Relaxed structures from a DFT study of interstitial N near the interface of amorphous Al2O3 on amorphous InGaZn4O7

They can include metastable forms and reference structures, such as a clean host or a free molecule. Learned potentials proposed many of the starting structures, and made any amorphous part.

A periodic cell (Al52Ga11In11NO155Zn44, charge +1), relaxed in r2SCAN:
274
Lattice="11 0 0 0 11 0 0 0 25.5228" pbc="T T T"
Al 3.618 1.358 0.062
Zn 3.575 4.405 0.06
Zn 0.552 1.337 0.227
O 5.532 3.918 0.175
O 8.554 7.751 0.17
Al 10.678 4.586 0.364
Zn 2.232 6.98 0.394
Zn 5.081 8.64 0.389
Ga 6.637 0.499 0.521
Zn 10.506 7.908 0.46
O 6.989 9.726 0.59
In 7.552 5.808 0.669
O 3.199 8.847 0.794
Zn 8.619 2.296 1.432
O 2.989 5.606 1.447
O 6.007 7.195 1.426
O 3.96 1.873 1.716
O 10.421 1.55 1.849
O 6.876 1.361 2.128
O 7.765 3.976 2.071
O 0.874 7.599 2.088
In 7.744 8.445 2.129
O 10.85 4.474 2.154
In 5.707 3.192 2.284
Zn 4.465 6.514 2.389
Zn 1.358 5.696 2.596
O 8.697 6.595 2.565
Zn 2.364 8.892 2.647
Zn 10.729 10.889 2.82
O 9.543 9.356 2.962
O 1.68 10.675 3.045
Ga 3.056 0.945 3.063
Zn 0.342 2.773 3.175
O 4.88 4.873 3.33
Zn 10.487 7.673 3.529
In 8.955 4.812 3.641
O 3.801 7.9 3.627
O 6.955 9.566 3.671
Zn 6.329 0.602 3.848
O 2.167 2.425 3.816
O 4.418 10.969 3.815
O 5.481 2.497 4.399
O 1.96 5.448 4.455
Zn 5.257 8.955 4.455
Ga 8.659 9.998 4.617
O 10.21 3.355 4.717
In 3.442 3.835 4.673
O 10.299 0.146 4.811
Zn 5.747 5.756 4.84
O 0.945 8.359 4.834
O 9.968 6.295 5.044
Zn 2.623 7.28 5.083
Zn 1.042 10.303 5.24
O 7.573 5.009 5.275
O 7.678 0.425 5.359
O 6.37 7.382 5.585
Zn 4.335 0.56 5.678
In 0.39 4.811 5.757
O 8.939 8.628 5.822
Zn 9.45 1.568 5.909
Ga 8.145 6.847 5.922
O 4.663 4.658 6.101
O 2.485 0.254 6.169
In 6.47 3.241 6.179
O 5.034 9.755 6.225
In 10.782 7.933 6.592
O 1.86 3.572 6.663
O 3.298 7.69 6.835
Zn 6.651 10.78 6.905
O 5.432 1.453 7.049
Zn 1.541 1.65 6.982
O 8.229 2.471 7.135
Zn 5.396 8.136 7.256
O 0.599 6.151 7.439
O 0.841 9.491 7.412
Zn 2.922 9.594 7.362
O 10.742 1.48 7.588
O 8.757 6.855 7.741
Zn 4.706 5.119 7.978
O 6.267 4.024 8.218
Zn 2.374 6.78 8.224
O 6.774 9.582 8.409
Zn 9.729 2.865 8.527
Ga 2.001 3.813 8.521
Zn 4.258 1.152 8.563
O 5.615 6.748 8.564
Zn 0.111 10.821 8.592
Zn 7.012 2.323 8.765
O 2.608 2.11 8.916
Zn 7.316 5.605 8.862
Zn 10.255 5.71 8.935
O 3.891 10.267 8.94
O 3.142 5.096 9.137
In 8.362 8.477 9.142
O 0.422 3.988 9.415
O 8.812 4.455 9.352
O 9.574 10.098 9.644
O 5.712 1.365 9.918
O 2.395 7.681 9.87
O 8.597 2.024 10.052
Zn 5.713 10.184 10.066
O 1.201 10.931 10.227
O 10.438 7.122 10.26
O 7.554 7.059 10.433
Zn 5.55 7.271 10.425
Ga 8.606 0.339 10.738
In 2.886 9.561 10.698
In 2.162 1.661 10.967
Ga 1.087 7.225 11.039
Ga 8.441 3.654 11.102
Zn 3.499 5.099 11.164
O 4.797 8.818 11.306
Zn 10.834 9.949 11.347
O 7.237 10.317 11.276
Ga 5.446 2.435 11.367
O 6.625 3.867 11.36
Zn 0.42 4.349 11.365
O 3.751 3.177 11.614
Zn 8.99 6.922 11.742
O 3.446 0.273 11.841
O 9.63 4.897 11.846
O 4.949 6.104 11.938
O 1.71 5.731 12.041
O 1.194 8.773 12.031
O 9.772 0.326 12.164
O 0.732 2.605 12.163
Zn 6.434 5.243 12.819
O 9.399 8.557 12.769
O 8.476 2.571 12.883
Zn 7.823 9.676 12.987
O 5.629 1.531 13.075
Ga 10.186 1.888 13.09
Zn 4.812 7.763 13.062
Al 4.105 0.5 13.425
O 8.01 6.148 13.605
Zn 0.073 8.562 13.685
Zn 4.265 3.266 13.849
Zn 9.688 5.229 13.786
Al 2.01 6.057 13.934
O 2.987 7.527 13.854
O 6.51 8.471 14.027
Ga 7.118 2.22 14.081
Zn 1.548 2.634 14.143
O 3.204 1.67 14.296
O 6.183 3.908 14.306
O 2.736 4.44 14.257
O 0.265 6.633 14.273
O 0.16 1.202 14.438
O 10.59 3.717 14.401
O 4.255 9.967 14.367
O 7.226 10.811 14.575
Al 7.642 7.353 14.836
O 1.275 9.605 14.851
Al 2.898 8.886 14.963
N 5.151 6.667 15.185
Al 5.853 9.809 15.222
Al 0.347 10.939 15.567
O 7.854 1.937 15.796
O 6.48 6.469 15.947
O 8.955 7.688 15.948
O 9.682 10.33 15.93
Al 8.162 0.221 16.003
Al 5.951 4.57 15.992
O 4.428 5.703 16.034
O 1.939 6.021 16.046
Al 10.777 3.741 16.116
Al 2.921 4.37 16.131
Al 0.299 6.684 16.085
O 4.567 3.279 16.166
O 1.498 3.207 16.267
O 5.349 0.211 16.55
O 3.151 8.389 16.633
O 10.242 5.399 16.651
O 6.427 8.973 16.694
O 7.487 4.273 16.908
Al 9.676 8.899 16.984
O 0.839 0.509 17.083
Al 4.821 1.807 17.11
O 0.31 8.186 17.065
O 9.849 2.906 17.287
Al 3.405 6.535 17.418
Al 7.978 2.581 17.529
Al 1.59 1.953 17.552
Al 8.71 5.367 17.594
O 7.748 0.086 17.743
Al 6.37 7.56 17.816
O 3.269 1.526 17.931
O 3.108 4.741 17.899
Al 1.878 8.682 17.865
Al 6.094 10.319 17.984
O 6.171 2.445 18.16
O 4.971 6.627 18.406
O 7.752 6.608 18.401
O 2.338 7.2 18.65
O 9.455 9.457 18.66
O 1.098 2.949 18.922
O 2.224 10.056 18.865
O 8.766 1.953 19.128
Al 10.205 3.088 19.148
O 5.952 8.878 19.073
O 9.185 4.615 19.155
O 5.109 0.212 19.33
Al 8.938 0.182 19.254
Al 3.338 0.368 19.28
Al 2.51 4.202 19.466
Al 5.733 3.128 19.717
O 6.434 4.744 20.02
Al 5.152 5.972 20.049
O 3.934 3.12 20.082
O 1.121 5.285 20.079
Al 9.962 8.555 20.072
Al 8.125 5.648 20.164
O 0.69 8.427 20.154
O 10.665 0.271 20.264
Al 1.988 6.968 20.36
O 9.178 7.086 20.422
Al 1.173 10.159 20.446
O 3.548 5.591 20.62
Al 5.017 8.672 20.577
O 7.752 10.823 20.565
O 2.436 0.449 20.806
Al 6.113 0.386 20.907
O 10.548 3.025 20.964
O 3.285 8.352 20.982
O 5.903 2.117 21.149
O 5.843 7.18 21.163
Al 0.59 4.351 21.449
Al 10.745 1.426 21.7
O 9.523 9.216 21.667
O 5.274 10.013 21.659
Al 4.227 2.662 21.848
O 8.397 5.555 22.018
O 2.214 3.753 22.058
O 1.822 6.642 22.151
Al 9.007 7.315 22.187
Al 8.396 10.498 22.244
O 0.937 10.093 22.369
O 9.229 1.137 22.54
Al 3.286 5.346 22.521
Al 2.347 0.338 22.604
O 3.962 1.166 22.769
O 4.717 4.109 22.807
Al 2.962 8.085 22.763
O 6.82 0.35 22.975
O 1.065 1.631 22.961
O 10.798 4.805 22.981
O 7.615 7.96 22.998
O 4.206 6.845 23.147
Al 5.964 7.235 23.083
Al 8.961 4.589 23.349
O 10.428 7.494 23.259
O 7.552 3.395 23.395
Al 10.602 9.317 23.387
Al 5.054 10.579 23.397
O 3.245 9.861 23.497
Al 7.891 1.677 23.561
Al 0.812 6.362 23.676
Al 1.651 3.275 23.804
O 8.945 9.957 23.912
Al 6.039 4.233 23.999
O 2.28 5.1 24.098
O 5.74 8.881 24.096
O 6.538 5.896 24.194
O 1.932 7.872 24.237
Al 7.688 8.89 24.567
O 3.041 2.75 24.769
Al 2.111 9.577 25.03
O 5.044 0.423 25.09
O 0.406 3.168 25.137
O 9.072 4.735 25.133
O 0.287 9.54 25.096
O 8.003 1.481 25.283
O 0.332 6.154 25.436
O 2.172 0.331 25.515

A periodic cell (Al52Ga11In11NO155Zn44, charge +1), relaxed in r2SCAN:
274
Lattice="11 0 0 0 11 0 0 0 25.5228" pbc="T T T"
Al 3.636 1.357 0.039
Zn 3.587 4.399 0.046
Zn 0.562 1.332 0.173
O 5.534 3.903 0.168
O 8.57 7.756 0.175
Al 10.69 4.586 0.347
Zn 2.282 6.949 0.337
Zn 10.527 7.907 0.426
Zn 5.099 8.64 0.378
Ga 6.657 0.503 0.52
O 7.016 9.734 0.586
In 7.566 5.822 0.657
O 3.217 8.837 0.783
Zn 8.623 2.316 1.41
O 2.995 5.602 1.44
O 6.012 7.203 1.435
O 3.97 1.869 1.701
O 10.425 1.556 1.809
O 6.886 1.365 2.13
O 7.756 3.987 2.051
O 10.848 4.473 2.138
O 0.863 7.606 2.09
In 7.744 8.453 2.123
In 5.709 3.189 2.264
Zn 4.464 6.518 2.379
Zn 1.348 5.706 2.558
O 8.687 6.599 2.567
Zn 2.36 8.88 2.595
Zn 10.68 10.893 2.753
Ga 3.054 0.946 3.028
O 9.535 9.353 2.97
O 1.663 10.671 3.015
Zn 0.318 2.772 3.151
O 4.854 4.859 3.305
Zn 10.467 7.66 3.502
In 8.919 4.81 3.63
O 3.787 7.908 3.614
O 6.955 9.604 3.651
O 2.146 2.407 3.788
O 4.389 10.98 3.834
Zn 6.311 0.63 3.863
O 5.493 2.501 4.379
O 1.933 5.461 4.434
Zn 5.258 8.971 4.402
In 3.405 3.832 4.634
Ga 8.647 10.014 4.615
O 10.168 3.357 4.686
O 10.286 0.168 4.777
Zn 5.736 5.724 4.804
O 0.919 8.384 4.84
O 9.924 6.325 5.029
Zn 1.071 10.335 5.038
Zn 2.595 7.293 5.054
O 7.552 4.997 5.28
O 7.668 0.431 5.385
O 6.349 7.373 5.502
Zn 4.28 0.493 5.717
In 0.342 4.823 5.709
Zn 9.404 1.564 5.91
Ga 8.116 6.855 5.899
O 8.894 8.658 5.851
O 4.621 4.649 6.07
O 2.415 0.159 6.177
In 6.427 3.231 6.173
O 5.086 9.742 6.196
O 1.758 3.497 6.569
In 10.756 7.974 6.57
O 3.234 7.716 6.822
Zn 1.446 1.568 6.944
Zn 6.643 10.768 6.933
O 5.377 1.44 7.054
O 8.184 2.486 7.146
Zn 5.287 8.085 7.13
O 0.525 6.148 7.396
Zn 2.785 9.579 7.447
O 10.663 1.442 7.602
O 0.785 9.371 7.641
O 8.68 6.848 7.735
Zn 4.637 5.096 7.951
O 6.202 4.025 8.219
Zn 2.26 6.806 8.195
Ga 1.871 3.741 8.41
Zn 9.661 2.858 8.542
O 5.584 6.745 8.453
O 6.769 9.656 8.504
Zn 4.199 1.182 8.578
Zn 0.024 10.815 8.648
Zn 6.958 2.322 8.758
Zn 7.268 5.611 8.813
O 2.492 2.057 8.853
Zn 10.188 5.724 8.895
O 2.995 5.061 8.963
O 3.856 10.276 8.96
In 8.374 8.497 9.114
O 0.33 3.985 9.363
O 8.744 4.477 9.368
O 9.486 10.145 9.722
O 5.648 1.446 9.949
O 2.395 7.642 9.882
O 8.506 2.055 10.081
Zn 5.692 10.312 10.106
O 10.387 7.151 10.211
Zn 5.567 7.497 10.194
O 1.143 10.918 10.272
O 7.49 7.109 10.427
In 2.825 9.56 10.698
Ga 8.526 0.384 10.826
Zn 3.01 4.877 10.945
In 2.11 1.634 10.968
Ga 1.028 7.249 11.025
Ga 8.373 3.692 11.111
Zn 0.287 4.358 11.328
O 4.595 5.998 11.325
O 4.772 8.794 11.296
Ga 5.382 2.545 11.393
O 3.629 3.135 11.436
O 6.56 4.012 11.435
Zn 10.755 9.972 11.425
O 7.123 10.429 11.423
Zn 8.961 6.987 11.728
O 3.474 0.262 11.822
O 9.541 4.969 11.858
O 1.599 5.735 12.019
O 1.19 8.778 12.028
O 0.688 2.652 12.119
O 9.734 0.414 12.207
N 4.853 5.786 12.534
O 9.438 8.671 12.646
O 8.441 2.651 12.878
Zn 6.72 5.312 12.967
O 5.614 1.682 13.117
Ga 10.172 1.981 13.13
Zn 4.87 8.09 13.092
Zn 7.838 9.683 13.058
Al 4.128 0.553 13.403
O 8.149 6.316 13.694
Zn 0.051 8.587 13.695
Zn 9.795 5.319 13.802
O 3.114 7.531 13.84
Al 2.068 6.077 14.05
Ga 7.127 2.381 14.137
Zn 1.571 2.698 14.142
Zn 4.329 3.302 14.091
O 6.469 8.411 14.146
O 2.702 4.413 14.25
O 0.292 6.691 14.243
O 3.199 1.676 14.278
O 4.304 9.98 14.314
O 0.229 1.231 14.383
O 10.544 3.711 14.403
O 6.253 4.059 14.399
O 7.251 10.756 14.615
O 1.3 9.626 14.809
Al 2.912 8.919 14.942
Al 7.657 7.379 15.047
Al 5.86 9.841 15.301
Al 0.422 -0.001 15.538
O 7.854 1.938 15.793
O 9.155 7.821 15.894
Al 8.201 0.234 16.006
O 4.368 5.683 16.008
O 1.877 6.052 16.003
O 9.761 10.428 15.95
Al 10.777 3.769 16.129
Al 5.934 4.799 16.096
Al 0.224 6.745 16.081
O 4.601 3.244 16.157
Al 2.978 4.428 16.164
O 6.822 6.419 16.227
O 1.507 3.257 16.279
O 5.357 0.174 16.576
O 10.162 5.424 16.604
O 3.253 8.445 16.585
O 6.494 8.95 16.712
O 0.952 0.529 17.047
O 7.433 4.197 17.023
Al 9.803 9 17.006
Al 4.857 1.8 17.127
O 0.406 8.235 17.082
O 9.874 2.872 17.277
Al 3.539 6.484 17.413
Al 1.638 1.996 17.551
Al 7.982 2.56 17.563
Al 8.615 5.384 17.578
O 7.786 0.076 17.745
Al 6.454 7.481 17.804
Al 1.996 8.685 17.838
O 3.088 4.729 17.944
O 3.311 1.546 17.958
Al 6.138 10.282 18.012
O 6.185 2.363 18.212
O 5.063 6.551 18.427
O 7.822 6.626 18.572
O 2.469 7.22 18.63
O 9.512 9.463 18.69
O 1.118 2.936 18.95
O 2.269 10.061 18.859
O 8.797 1.942 19.147
Al 10.227 3.091 19.136
O 9.219 4.606 19.126
O 5.979 8.834 19.07
O 5.136 0.168 19.348
Al 8.978 0.178 19.274
Al 3.373 0.371 19.283
Al 2.531 4.188 19.504
Al 5.77 3.111 19.739
O 3.968 3.109 20.118
O 6.483 4.707 20.065
O 1.155 5.309 20.068
Al 5.214 5.941 20.081
Al 10.031 8.525 20.083
Al 8.205 5.646 20.171
O 0.758 8.428 20.153
O 10.706 0.279 20.275
Al 2.045 6.975 20.335
Al 1.216 10.161 20.436
O 9.359 7.016 20.484
O 3.591 5.588 20.64
Al 5.052 8.658 20.576
O 7.78 10.809 20.569
O 2.475 0.443 20.813
Al 6.139 0.362 20.904
O 10.553 3.051 20.971
O 3.324 8.35 20.986
O 5.938 2.09 21.171
O 5.872 7.172 21.189
Al 0.587 4.393 21.434
Al 10.767 1.448 21.691
O 9.555 9.209 21.665
O 5.31 9.994 21.671
Al 4.285 2.64 21.862
O 8.385 5.567 22.039
O 2.2 3.78 22.054
O 1.845 6.649 22.145
Al 9.046 7.312 22.206
Al 8.427 10.492 22.243
O 0.975 10.082 22.375
O 9.253 1.139 22.537
Al 3.302 5.349 22.515
Al 2.372 0.332 22.602
O 3.986 1.159 22.792
O 4.728 4.098 22.821
Al 2.985 8.084 22.755
O 6.851 0.334 22.99
O 1.087 1.626 22.959
O 10.801 4.837 22.975
O 7.645 7.963 23.004
Al 5.988 7.234 23.084
O 4.224 6.845 23.166
Al 8.971 4.591 23.345
O 10.447 7.509 23.299
O 7.567 3.392 23.399
Al 10.633 9.328 23.386
Al 5.083 10.569 23.399
O 3.275 9.855 23.503
Al 7.91 1.673 23.553
Al 0.827 6.368 23.663
Al 1.662 3.279 23.782
O 8.979 9.962 23.914
Al 6.056 4.231 24
O 2.299 5.109 24.102
O 5.769 8.877 24.102
O 6.548 5.896 24.21
O 1.943 7.88 24.229
Al 7.714 8.898 24.563
O 3.039 2.749 24.763
Al 2.133 9.578 25.02
O 5.064 0.415 25.095
O 0.408 3.17 25.109
O 9.082 4.739 25.13
O 0.309 9.557 25.104
O 8.018 1.484 25.279
O 0.358 6.151 25.436
O 2.193 0.328 25.519

A periodic cell (Al52Ga11In11NO155Zn44, charge +1), relaxed in r2SCAN:
274
Lattice="11 0 0 0 11 0 0 0 25.5228" pbc="T T T"
O 2.17 0.33 -0.001
Zn 3.574 4.411 0.05
Al 3.616 1.358 0.056
Zn 0.551 1.342 0.214
O 5.536 3.932 0.165
O 8.544 7.741 0.156
Al 10.671 4.588 0.362
Zn 2.227 6.978 0.392
Zn 10.499 7.908 0.443
Zn 5.08 8.632 0.381
Ga 6.637 0.494 0.513
O 6.986 9.721 0.58
In 7.539 5.803 0.655
O 3.2 8.846 0.791
Zn 8.618 2.297 1.418
O 2.988 5.606 1.445
O 6.008 7.191 1.425
O 3.963 1.877 1.711
O 10.424 1.557 1.842
O 6.876 1.364 2.116
O 7.771 3.98 2.066
O 0.877 7.601 2.09
In 7.75 8.444 2.118
O 10.851 4.476 2.153
In 5.713 3.196 2.271
Zn 4.461 6.518 2.386
Zn 1.359 5.698 2.598
O 8.708 6.603 2.566
Zn 2.367 8.893 2.64
Zn 10.732 10.895 2.806
O 9.55 9.362 2.95
Ga 3.061 0.952 3.059
O 1.684 10.678 3.052
Zn 0.345 2.774 3.173
O 4.886 4.876 3.32
Zn 10.49 7.679 3.529
In 8.967 4.816 3.635
O 3.804 7.906 3.628
O 6.963 9.581 3.651
Zn 6.328 0.617 3.844
O 2.173 2.427 3.821
O 4.418 10.979 3.822
O 5.495 2.509 4.389
Zn 5.271 8.964 4.433
O 1.971 5.451 4.458
Ga 8.663 10.008 4.601
O 10.223 3.36 4.72
In 3.458 3.838 4.665
O 10.308 0.154 4.803
Zn 5.766 5.752 4.823
O 0.948 8.367 4.847
O 9.982 6.298 5.047
Zn 2.627 7.289 5.087
Zn 1.055 10.312 5.212
O 7.687 0.437 5.344
O 7.588 5.011 5.272
O 6.384 7.385 5.554
Zn 4.329 0.542 5.692
In 0.404 4.813 5.764
O 8.947 8.639 5.804
Zn 9.459 1.568 5.905
Ga 8.158 6.857 5.909
O 4.676 4.665 6.094
O 2.478 0.238 6.191
In 6.482 3.243 6.171
O 5.076 9.762 6.208
In 10.782 7.935 6.602
O 1.866 3.568 6.684
O 3.298 7.708 6.843
Zn 6.67 10.8 6.899
O 5.427 1.463 7.047
Zn 1.541 1.65 6.989
O 8.232 2.46 7.131
Zn 5.381 8.139 7.21
O 0.622 6.152 7.447
Zn 2.881 9.593 7.404
O 0.83 9.474 7.466
O 10.751 1.471 7.606
O 8.791 6.885 7.731
Zn 4.731 5.125 7.971
O 6.296 4.038 8.208
Zn 2.384 6.792 8.243
O 6.799 9.64 8.429
Zn 9.734 2.859 8.519
Ga 2.02 3.817 8.539
O 5.659 6.766 8.509
Zn 4.258 1.158 8.564
Zn 0.112 10.821 8.636
Zn 7.012 2.326 8.766
Zn 7.358 5.619 8.838
O 3.898 10.276 8.946
O 2.618 2.114 8.954
Zn 10.311 5.708 8.961
O 3.174 5.102 9.135
In 8.383 8.513 9.119
O 8.851 4.463 9.33
O 0.462 3.995 9.463
O 9.589 10.106 9.693
O 5.704 1.382 9.929
O 2.461 7.686 9.899
O 8.599 2.023 10.037
Zn 5.759 10.239 10.078
O 10.519 7.104 10.292
Zn 5.574 7.333 10.338
O 1.21 10.919 10.274
O 7.59 7.084 10.407
In 2.909 9.594 10.716
Ga 8.638 0.361 10.795
In 2.145 1.675 10.995
Ga 8.465 3.652 11.076
Ga 1.158 7.232 11.079
Zn 3.542 5.115 11.162
O 6.642 3.881 11.305
O 4.833 8.856 11.302
O 7.251 10.358 11.335
Ga 5.457 2.452 11.382
Zn 0.46 4.369 11.412
Zn 10.844 9.936 11.431
O 3.775 3.206 11.679
Zn 9.032 6.939 11.722
O 9.644 4.898 11.84
O 5.019 6.153 11.825
O 3.451 0.31 11.891
O 1.784 5.741 12.09
O 1.288 8.764 12.098
O 9.835 0.407 12.182
O 0.765 2.632 12.222
Zn 6.492 5.268 12.712
O 9.477 8.631 12.659
O 8.439 2.586 12.838
Zn 4.989 7.795 12.982
Zn 7.857 9.644 13.019
O 5.662 1.571 13.091
Ga 10.179 1.978 13.154
Al 4.172 0.517 13.452
O 8.001 6.197 13.584
Zn 0.08 8.52 13.7
Zn 9.645 5.216 13.784
Zn 4.231 3.318 13.876
Al 1.988 5.942 13.998
Ga 7.108 2.353 14.079
O 2.953 7.503 14.089
O 6.505 8.415 14.084
Zn 1.606 2.474 14.211
O 0.218 6.587 14.223
O 6.143 4.027 14.28
O 2.534 4.248 14.302
O 0.175 1.177 14.449
O 3.327 1.628 14.447
O 10.404 3.632 14.421
N 4.091 6.354 14.368
O 4.275 9.939 14.361
O 7.239 10.753 14.566
Al 7.597 7.276 14.943
O 1.256 9.612 14.863
Al 2.887 9.008 15.061
Al 5.876 9.804 15.23
Al 0.318 10.932 15.595
O 4.192 5.878 15.736
O 7.804 1.935 15.76
O 9.073 7.691 15.87
O 9.661 10.344 15.939
Al 8.139 0.227 15.982
Al 5.96 4.72 15.993
O 1.792 5.99 16.031
Al 10.685 3.686 16.125
O 6.64 6.4 16.117
Al 0.134 6.688 16.053
O 4.571 3.42 16.197
Al 2.811 4.35 16.151
O 1.406 3.168 16.314
O 5.332 0.203 16.537
O 10.126 5.349 16.618
O 3.145 8.412 16.675
O 6.473 8.962 16.681
Al 4.791 1.844 17.047
O 7.432 4.184 16.951
Al 9.671 8.911 16.987
O 0.83 0.465 17.114
O 0.296 8.181 17.077
O 9.808 2.807 17.31
Al 3.349 6.547 17.37
Al 1.543 1.929 17.592
Al 7.917 2.514 17.553
Al 8.602 5.34 17.588
O 7.728 0.124 17.731
Al 6.362 7.461 17.721
O 3.255 1.538 17.906
O 3.049 4.763 17.875
Al 1.837 8.676 17.919
Al 6.072 10.296 17.978
O 6.117 2.386 18.163
O 4.958 6.503 18.291
O 7.739 6.602 18.487
O 2.348 7.194 18.655
O 9.418 9.455 18.66
O 2.234 10.07 18.868
O 1.073 2.935 18.958
O 5.852 8.813 19.001
O 9.165 4.604 19.143
O 8.702 1.952 19.188
Al 10.154 3.074 19.163
O 5.101 0.175 19.339
Al 8.913 0.183 19.264
Al 3.343 0.387 19.271
Al 2.488 4.204 19.457
Al 5.715 3.112 19.706
O 6.419 4.722 20.015
Al 5.147 5.957 19.993
O 3.912 3.118 20.07
O 1.11 5.289 20.078
O 0.695 8.449 20.098
Al 9.962 8.55 20.061
Al 8.127 5.655 20.157
O 10.654 0.28 20.253
Al 1.992 6.958 20.358
O 9.244 7.056 20.438
Al 1.172 10.177 20.434
O 3.542 5.595 20.6
Al 4.988 8.67 20.55
O 7.727 10.783 20.56
O 2.43 0.471 20.799
Al 6.096 0.371 20.908
O 10.515 3.031 20.981
O 3.262 8.354 20.978
O 5.877 2.102 21.142
O 5.821 7.172 21.122
Al 0.574 4.351 21.443
Al 10.731 1.427 21.698
O 9.531 9.214 21.658
O 5.263 9.992 21.658
Al 4.212 2.657 21.837
O 8.377 5.56 22.019
O 2.201 3.754 22.054
O 1.812 6.644 22.147
Al 9.014 7.31 22.185
Al 8.381 10.476 22.238
O 0.935 10.092 22.353
O 9.214 1.119 22.529
Al 3.282 5.347 22.506
Al 2.34 0.34 22.596
O 3.951 1.165 22.772
O 4.705 4.105 22.799
Al 2.954 8.085 22.758
O 6.808 0.341 22.968
O 1.054 1.628 22.963
O 10.789 4.814 22.977
Al 5.958 7.233 23.048
O 7.606 7.973 22.964
O 4.2 6.845 23.13
Al 8.953 4.587 23.34
O 10.423 7.498 23.269
O 7.546 3.389 23.386
Al 10.598 9.321 23.379
Al 5.046 10.57 23.393
Al 7.88 1.669 23.548
O 3.236 9.86 23.496
Al 0.807 6.361 23.673
Al 1.647 3.278 23.799
O 8.938 9.948 23.907
Al 6.034 4.236 23.981
O 2.278 5.102 24.092
O 5.737 8.872 24.09
O 6.532 5.901 24.172
O 1.93 7.87 24.236
Al 7.676 8.881 24.553
O 3.034 2.752 24.769
Al 2.11 9.577 25.028
O 5.04 0.418 25.087
O 0.401 3.173 25.131
O 9.065 4.732 25.126
O 0.284 9.545 25.088
O 8 1.476 25.272
O 0.328 6.154 25.436
